{"compound": "Zr6RhZn", "space_group": "R-3", "method": "r²SCAN", "Zr-site Vzz [×10²¹ V/m²]": 11.8, "asymmetry parameter of the electric field gradient at Zr": 0.52, "absolute value of the nuclear quadrupole coupling constant of zirconium [MHz]": 50.1, "highest-frequency Zr NQR line [MHz]": 14.3, "Rh-site Vzz [×10²¹ V/m²]": 4.41, "asymmetry parameter of the electric field gradient at Rh": 0.00}
{"compound": "Sr2TeF2", "space_group": "I4/mmm", "method": "r²SCAN", "F-site Vzz [×10²¹ V/m²]": 0.27, "asymmetry parameter of the electric field gradient at F": 0.00}
{"compound": "FrMgSbTe3", "space_group": "P2_1/m", "method": "r2SCAN+rVV10", "Sb-site Vzz [×10²¹ V/m²]": -7.22, "asymmetry parameter of the electric field gradient at Sb": 0.12, "absolute value of the nuclear quadrupole coupling constant of antimony [MHz]": 94.8, "highest-frequency Sb NQR line [MHz]": 28.4}
{"compound": "potassium lead copper chloride (K2PbCuCl6)", "space_group": "P2_1/c", "method": "r2SCAN+U+rVV10", "Cu-site Vzz [×10²¹ V/m²]": 18.3, "asymmetry parameter of the electric field gradient at Cu": 0.42, "absolute value of the nuclear quadrupole coupling constant of copper [MHz]": 97.4, "highest-frequency Cu NQR line [MHz]": 50.1}
{"compound": "Y-Ga-Al compound Y4Ga3Al", "space_group": "Pmm2", "method": "r²SCAN", "Al-site Vzz [×10²¹ V/m²]": 0.97, "asymmetry parameter of the electric field gradient at Al": 0.40, "absolute value of the nuclear quadrupole coupling constant of aluminum [MHz]": 3.44, "highest-frequency Al NQR line [MHz]": 1.00}
{"compound": "KNF5", "space_group": "C2/m", "method": "r2SCAN+rVV10", "K-site Vzz [×10²¹ V/m²]": 1.70, "asymmetry parameter of the electric field gradient at K": 0.51, "absolute value of the nuclear quadrupole coupling constant of potassium [MHz]": 2.48, "highest-frequency K NQR line [MHz]": 1.29, "N-site Vzz [×10²¹ V/m²]": -13.3, "asymmetry parameter of the electric field gradient at N": 0.02}
{"compound": "Rb2Tl2PbBr6", "space_group": "C2/m", "method": "r2SCAN+rVV10", "Rb-site Vzz [×10²¹ V/m²]": -1.78, "asymmetry parameter of the electric field gradient at Rb": 0.96, "absolute value of the nuclear quadrupole coupling constant of rubidium [MHz]": 5.74, "highest-frequency Rb NQR line [MHz]": 3.28, "Tl-site Vzz [×10²¹ V/m²]": 2.25, "asymmetry parameter of the electric field gradient at Tl": 0.34}
{"compound": "hexagonal CoNiP", "method": "r²SCAN", "Co-site Vzz [×10²¹ V/m²]": 1.55, "asymmetry parameter of the electric field gradient at Co": 0.58, "absolute value of the nuclear quadrupole coupling constant of cobalt [MHz]": 15.7, "highest-frequency Co NQR line [MHz]": 3.25, "Ni-site Vzz [×10²¹ V/m²]": 2.55, "asymmetry parameter of the electric field gradient at Ni": 0.70}
{"compound": "Hg6Ge2O7", "space_group": "C2/m", "method": "r²SCAN", "Ge-site Vzz [×10²¹ V/m²]": 4.51, "asymmetry parameter of the electric field gradient at Ge": 0.50, "absolute value of the nuclear quadrupole coupling constant of germanium [MHz]": 21.4, "highest-frequency Ge NQR line [MHz]": 3.49}
{"compound": "yttrium rhodium boride (YRh2B2)", "space_group": "Fddd", "method": "r²SCAN", "Y-site Vzz [×10²¹ V/m²]": 6.10, "asymmetry parameter of the electric field gradient at Y": 0.93, "Rh-site Vzz [×10²¹ V/m²]": 4.98, "asymmetry parameter of the electric field gradient at Rh": 0.35, "B-site Vzz [×10²¹ V/m²]": -1.07, "asymmetry parameter of the electric field gradient at B": 0.83}
{"compound": "Y3Pd2PtSn3", "space_group": "P-62m", "method": "r²SCAN", "Y-site Vzz [×10²¹ V/m²]": -1.58, "asymmetry parameter of the electric field gradient at Y": 0.50, "Pd-site Vzz [×10²¹ V/m²]": 12.0, "asymmetry parameter of the electric field gradient at Pd": 0.00, "absolute value of the nuclear quadrupole coupling constant of palladium [MHz]": 192, "highest-frequency Pd NQR line [MHz]": 57.5}
{"compound": "Ba-Mg-Pd-Zn compound BaMg2PdZn", "space_group": "P4/mmm", "method": "r²SCAN", "Zn-site Vzz [×10²¹ V/m²]": -10.8, "asymmetry parameter of the electric field gradient at Zn": 0.00, "absolute value of the nuclear quadrupole coupling constant of zinc [MHz]": 31.8, "highest-frequency Zn NQR line [MHz]": 9.54}